Computed values

Within r²SCAN, an O atom (bonded to 3 In and 1 Zn; 3.64 Å from the defect) at an O vacancy (charge 0; the missing O was bonded to 2 In and 1 Ga; nearest metals Ga at 1.8 Å, In at 1.8 Å, In at 2.7 Å, Ga at 2.9 Å and Zn at 3.3 Å) in a-InGaZnO$_4$ (low density, 5.53 g/cc) (remark: such values missed their lab check; a learned potential made the glass) is found to have a ¹⁷O C_Q of 2.31 MHz and an EFG asymmetry parameter η of 0.53.
Within PBE0-D3(BJ)//ωB97X-D3(BJ), the gas-phase dissociative electron attachment e⁻ + Fe(C2Me2)(CO)3 → Fe(CO)3⁻ + MeC≡CMe (C2Me2: 2-butyne) (remark: not checked against measurements; the double hybrid and the other functionals disagree; a ground state's spin is unsure) is found to have a reaction threshold energy from thermochemistry at 0 K of 0.14 eV.
an isolated neutral La–Ir atom pair (lowest electronic state found, unrestricted calculation) was studied in scalar-relativistic Hartree-Fock (remark: unlike r2SCAN's), where its difference between the numbers of majority- and minority-spin electrons at 0.6 Å equals 2 and its difference between the numbers of majority- and minority-spin electrons at 0.9 Å equals 2.
Within LAK on r²SCAN geometries, an O atom (bonded to 2 Ga and 1 Zn; 3.52 Å from the defect) at an O vacancy (charge 0; the missing O was bonded to 2 Ga and 1 Zn; nearest metals Ga at 1.4 Å, Zn at 1.8 Å, Ga at 2.1 Å, Ga at 3.3 Å and Zn at 3.3 Å) in amorphous Ga-Zn-O with Ga:Zn = 1:1 (remark: such values missed their lab check; a learned potential made the glass) is found to have a ¹⁷O C_Q of 4.67 MHz.
the Σ11 (113)[1-10] symmetric tilt grain boundary in fcc Cu (22-site bicrystal, 2.5 Å wide at its narrowest, GBs every 12 Å, 450 eV basis cutoff, strained along the GB normal at 0 K with lateral lattice constants fixed, ε = 0 at the pristine bicrystal length, positive = tensile) was studied in r²SCAN (remark: not fully relaxed), where its normal stress at 21.75% strain equals 15.6 GPa, its normal stress at 22.5% strain equals 15.2 GPa and its normal stress at 24% strain equals 15.3 GPa.
Rh$_4$Pb$_5$ (space group Fmmm, No. 69) (r2SCAN-optimized geometry with lattice parameters a < b < c) was studied in HSE06 + Boltzmann transport with a constant mean free path (remark: the same calculation in r2SCAN missed its lab check), where its apparent charge-carrier density from the modulus of the mean Hall constant at 295 K equals 2.00 ×10²² cm⁻³ and its carrier Hall mobility normalised to a mean free path of 1 nm at 295 K equals 1.14 cm2/V·s.
calcium- and tantalum-codoped wurtzite AlN, with 8.33% and 4.17% of cation sites occupied, respectively (fully relaxed, single Al$_{42}$Ca$_4$Ta$_2$N$_{48}$ SQS) was studied in r²SCAN+rVV10, where its effective coordination number of Al equals 3.9, its average bond length of Al equals 1.898 Å, its effective coordination number of Ca equals 4.1, its average bond length of Ca equals 2.241 Å, its effective coordination number of Ta equals 3.9 and its average bond length of Ta equals 1.936 Å.
Within RPBE//rev-vdW-DF2, the surface dissociation step Ti(NH$_3$)F$_4$* + * → Ti(NH$_3$)F$_3$* + F* on N/Ti-terminated TiN(100) (remark: this method puts whole depositions too far uphill) is found to have a Δ$_r$E for separately adsorbed species of 1.04 eV.